Computed values

| Compound | Symmetry | System | Functional | Remark | Result | experimental value |
|---|---|---|---|---|---|---|
| Bi6SSe3Te5 | - | two-dimensional structure | r²SCAN+D3(BJ) | doubtful | CBM depth below vacuum 4.96 eV | - |
| Pb2Se2SnTe | #107 | - | HSE06@PBE | - | calculated electronic band gap 0.20 eV | - |
| Al2AsSb | #160 | (11-20)-oriented surface, 6.3 Å thick film | PBEsol+D3(BJ) | - | ionization energy 5.11 eV | - |
| Al3NiPt | #8 | Zn replacing Al (next to 6 Al, 2 Ni and 3 Pt), -0.5% biaxial strain in the (11-20) plane, 1/18 doping | PET-OMat-S (machine-learned potential) | - | substitution energy E_sub 0.83 eV | - |
| beta-ClNZr | - | two-dimensional structure, 2-layer | DFT (r2SCAN) | - | CBM depth below vacuum 4.75 eV | - |
| HfSeTe | #156 | - | optB88-vdW | - | DOS within ~0.2 eV of EF 0.209 states/eV per atom; mean Fermi velocity ⟨vF⟩ 4.103 10⁵ m/s | - |
| Y2TaNbO8 | P2 | neutral Nb-on-Y antisite (site 2 of 2), 24-atom cell | TPSS | - | net μ_spin per cell 2 μ_B; maximum spin magnetic moment on a single atom 1.128 μ_B | - |
| ferroelectric orthorhombic HfO2 | - | Zr replacing Hf, Zr doping level: 12.5% | HSE03 | - | calculated max. energy gap near EF 5.546 eV; calculated energy of the lowest unoccupied state relative to the highest occupied state 5.546 eV | undoped HfO2 (phase not stated): band gap 6.0 eV |
| S4Se2Zr3 | - | two-dimensional structure | hybrid DFT (HSE06) | - | CBM depth below vacuum 4.95 eV | - |
| Co2NiPd | #166 | (11-20)-oriented surface, 5.1 Å thick film | DFT-PBEsol | - | mean nearest-neighbour (NN) spacing 2.373 Å; distance between the top and bottom atomic planes of the slab 4.240 Å; minimum interatomic distance 2.302 Å | - |
| InGaAl2S6 | Cm | (010) surface, 5.5 Å film | PET-OMat-S+D3(BJ) (machine-learned potential) | - | surface formation energy 0.50 J/m2 | - |
| AlAsInSb | #25 | neutral Sb on the Al site, 32 atoms per supercell | DFT-PBE | - | mean radial shift ⟨Δr⟩ of the defect's first neighbours (negative if inward) 0.236 Å; maximum host-atom displacement Δr_max 0.399 Å | - |